Crystal & Space group & Case & Functional & Remark & Electron affinity (EA) [eV] & measured \\
\hline
ScCuSnSe2Te & Cmcm & (110) facet, 11.3 Å film & DFT-PBEsol & - & 4.48 & - \\
IrAsTe & Pca2_1 & (010) facet, 18.5 Å film & rev-vdW-DF2 & - & 4.67 & - \\
Hg2ZnSTe2 & I-4m2 & (100) surface, 4.3 Å film & r²SCAN+D3(BJ)-ATM & - & 4.04 & - \\
RbSrCl3 & Pnma & (001) facet, 7.6 Å film & rev-vdW-DF2 & - & 2.47 & - \\
CuGeNO & Pmc2_1 & (010) facet, 6.7 Å film & SOGGA & - & 4.53 & - \\
RbK2Bi & P-6m2 & (11-20) surface, 6.2 Å film & hybrid DFT (HSE06) & - & 1.73 & - \\
scheelite lithium yttrium fluoride & - & (001) facet, 10.7 Å film & DFT (r2SCAN) & - & 1.33 & - \\
BiSb2GaTe6 & Cm & free-standing 2D crystal, 2 layers & HSE06+D3 & - & 4.29 & - \\
CuSiAsS & R3m & (11-20) facet, 3.8 Å film & HISS & - & 3.82 & - \\
LaAgSeTe & R-3m & (11-20) facet, 4.7 Å film & hybrid DFT (HSE06) & - & 3.04 & - \\
Ca2AuO2Br & R-3m & (11-20) facet, 7.5 Å film & DFT (r2SCAN) & - & 1.58 & - \\
monoclinic ZrO2 & P21/c & (110) surface, 7.3 Å film & hybrid DFT (HSE06) & - & 1.63 & ZrO2 (phase not stated): electron affinity 2.07 eV \\
CaMgP2Se6 & R3 & free-standing 2D crystal, 3 layers & MGGAC & - & 3.88 & - \\
Mg2ZnN2 & C2/m & (100) facet, 13.9 Å film & hybrid DFT (HSE06) & - & 3.26 & - \\
WMoS2Se2 & - & free-standing 2D crystal & r²SCAN+rVV10 & doubtful & 3.70 & - \\
ScNbCo2Sb2 & Pmn2_1 & (100) facet, 10.5 Å film & DFT-PBEsol & - & 4.00 & - \\